Calculated properties

crystal & symmetry & method & result \\
\hline
α-Pb$_3$V$_2$O$_8$ & - & r2SCAN & mean vibrational wavenumber of the Pb sublattice 67 cm^-1; mean vibrational wavenumber of the V sublattice 408 cm^-1; mean vibrational wavenumber of the O sublattice 386 cm^-1 \\
monoclinic CaAgScS$_3$ & P2$_1$/m & r2SCAN & mean vibrational wavenumber of the Ag sublattice 97 cm^-1; mean vibrational wavenumber of the Ca sublattice 148 cm^-1; mean vibrational wavenumber of the Sc sublattice 197 cm^-1; mean vibrational wavenumber of the S sublattice 223 cm^-1 \\
Y6PtO12 & R-3 & r2SCAN & mean vibrational wavenumber of the Y sublattice 183 cm^-1; mean vibrational wavenumber of the Pt sublattice 196 cm^-1; mean vibrational wavenumber of the O sublattice 403 cm^-1 \\
alpha-YSF & P4/nmm & r2SCAN & mean vibrational wavenumber of the Y sublattice 160 cm^-1; mean vibrational wavenumber of the S sublattice 257 cm^-1; mean vibrational wavenumber of the F sublattice 274 cm^-1 \\
monoclinic Ca$_2$PtAlO$_6$ & P2$_1$/c & r2SCAN & phonon band centre 363 cm^-1; Debye temperature from the first moment of the phonon density of states 696 K; width of the largest phonon bandgap 80 cm^-1; energy of zero-point lattice vibrations 67.5 meV per atom; c$_V$(298 K) 0.478 J/(g K) \\
YAlWO6 & P-31c & r2SCAN & mean vibrational wavenumber of the Y sublattice 163 cm^-1; mean vibrational wavenumber of the Al sublattice 408 cm^-1; mean vibrational wavenumber of the W sublattice 189 cm^-1; mean vibrational wavenumber of the O sublattice 475 cm^-1 \\
hexagonal Zr$_6$CuBi$_2$ & P-62m & r2SCAN & mean vibrational wavenumber of the Zr sublattice 148 cm^-1; mean vibrational wavenumber of the Cu sublattice 168 cm^-1; mean vibrational wavenumber of the Bi sublattice 104 cm^-1 \\
triclinic Ca$_2$NiTe$_4$O$_{10}$Cl$_2$ & P-1 & r²SCAN+U & mean vibrational wavenumber of the Ca sublattice 206 cm^-1; mean vibrational wavenumber of the Ni sublattice 209 cm^-1; mean vibrational wavenumber of the Te sublattice 179 cm^-1; mean vibrational wavenumber of the Cl sublattice 131 cm^-1; mean vibrational wavenumber of the O sublattice 428 cm^-1 \\
monoclinic Cs$_2$Rb$_3$KI$_6$ & C2/m & r²SCAN+rVV10 & mean vibrational wavenumber of the Cs sublattice 56 cm^-1; mean vibrational wavenumber of the Rb sublattice 67 cm^-1; mean vibrational wavenumber of the K sublattice 87 cm^-1; mean vibrational wavenumber of the I sublattice 53 cm^-1 \\
tetragonal Cu$_8$O$_7$ & I-4m2 & r2SCAN & phonon band centre 312 cm^-1; Debye temperature from the first moment of the phonon density of states 598 K; width of the largest phonon bandgap 44 cm^-1; energy of zero-point lattice vibrations 58.0 meV per atom; c$_V$(298 K) 0.485 J/(g K) \\
tetragonal Pr$_2$MgNi$_2$ & P4/mbm & r2SCAN & mean vibrational wavenumber of the Pr sublattice 91 cm^-1; mean vibrational wavenumber of the Mg sublattice 191 cm^-1; mean vibrational wavenumber of the Ni sublattice 107 cm^-1 \\
MgCr2Te4 & Fd-3m & r²SCAN+rVV10 & mean vibrational wavenumber of the Mg sublattice 232 cm^-1; mean vibrational wavenumber of the Cr sublattice 206 cm^-1; mean vibrational wavenumber of the Te sublattice 110 cm^-1 \\
KNaLaNbO5 & P4/nmm & r2SCAN & mean vibrational wavenumber of the K sublattice 99 cm^-1; mean vibrational wavenumber of the Na sublattice 225 cm^-1; mean vibrational wavenumber of the La sublattice 136 cm^-1; mean vibrational wavenumber of the Nb sublattice 275 cm^-1; mean vibrational wavenumber of the O sublattice 396 cm^-1 \\
orthorhombic BiSF & Pnma & r²SCAN+rVV10 & mean vibrational wavenumber of the Bi sublattice 79 cm^-1; mean vibrational wavenumber of the S sublattice 232 cm^-1; mean vibrational wavenumber of the F sublattice 216 cm^-1 \\
Ba2GeTe2Se2 & P21/m & r²SCAN+rVV10 & mean vibrational wavenumber of the Ba sublattice 77 cm^-1; mean vibrational wavenumber of the Ge sublattice 195 cm^-1; mean vibrational wavenumber of the Te sublattice 82 cm^-1; mean vibrational wavenumber of the Se sublattice 133 cm^-1 \\
trigonal CaMg$_2$N$_2$ & P-3m1 & r2SCAN & mean vibrational wavenumber of the Ca sublattice 211 cm^-1; mean vibrational wavenumber of the Mg sublattice 339 cm^-1; mean vibrational wavenumber of the N sublattice 432 cm^-1 \\